Simulation summary

Q: What does r2SCAN meta-GGA give for Np<sub>3</sub>As<sub>4</sub> (I-43d, no. 220)?
A: The mean Bader atomic volume of neptunium is 20.8 Å3 and the mean Bader atomic volume of arsenic is 25.2 Å3.

Q: What does r2SCAN meta-GGA give for Nb<sub>3</sub>SiS<sub>6</sub> (P6<sub>3</sub>22, no. 182)?
A: The mean Bader atomic volume of niobium is 13.3 Å3, the mean Bader atomic volume of silicon is 10.9 Å3 and the mean Bader atomic volume of sulfur is 21.9 Å3.

Task: estimate the r2SCAN+U result for YMnFeO<sub>5</sub> (Pbam, no. 55).
Answer: mean Bader atomic volume of yttrium 12.1 Å3, mean Bader atomic volume of manganese 6.5 Å3, mean Bader atomic volume of iron 8.6 Å3 and mean Bader atomic volume of oxygen 12.3 Å3

Task: estimate the r2SCAN meta-GGA result for Mo<sub>5</sub>B<sub>3</sub> (I4/mcm, no. 140).
Answer: mean Bader atomic volume of molybdenum 13.2 Å3 and mean Bader atomic volume of boron 9.4 Å3

Task: estimate the r2SCAN meta-GGA result for Sc<sub>6</sub>Ge<sub>2</sub>SiSe<sub>3</sub> (C2/m, no. 12).
Answer: mean Bader atomic volume of scandium 11.5 Å3, mean Bader atomic volume of germanium 30.4 Å3, mean Bader atomic volume of silicon 30.3 Å3 and mean Bader atomic volume of selenium 30.0 Å3

Q: What does r2SCAN+rVV10 give for C9H6O4Zn (P21/c)?
A: The mean Bader atomic volume of zinc is 10.6 Å3, the mean Bader atomic volume of hydrogen is 6.3 Å3, the mean Bader atomic volume of carbon is 9.1 Å3 and the mean Bader atomic volume of oxygen is 15.2 Å3.

Task: estimate the r2SCAN meta-GGA result for Li<sub>2</sub>CdSb (Fm-3m, no. 225).
Answer: mean Bader atomic volume of lithium 3.7 Å3, mean Bader atomic volume of cadmium 28.1 Å3 and mean Bader atomic volume of antimony 41.9 Å3

Task: estimate the r2SCAN meta-GGA result for Y<sub>2</sub>Bi<sub>2</sub>O<sub>7</sub> (P2<sub>1</sub>, no. 4).
Answer: mean Bader atomic volume of yttrium 12.9 Å3, mean Bader atomic volume of bismuth 15.7 Å3 and mean Bader atomic volume of oxygen 14.7 Å3